Computed values

When Ho₂CoGa₈ (space group P4/mmm) is calculated with DFT (r2SCAN), the crystal density is 8.20 g/cm³, the E$_{compound}$ − E$_{competing}$ phases is 10 meV/atom and the DOS(E$_{F}$) is 0.32 per eV per atom. When Al$_{15}$Ga$_{32}$SbO$_{72}$ (space group #143) is calculated with hybrid DFT (HSE06), the calculated fundamental gap including spin–orbit effects is 2.61 eV. When Ti2AlSi3 (space group Amm2) is calculated with r2SCAN+rVV10, the net magnetic moment μ is 0.00 μB per atom. We ran DFT (r2SCAN) on the AuTlO$_{2}$(01-12) surface (space group #166) and found that its E$_{vac}$ − E$_{F}$ is 5.59 eV.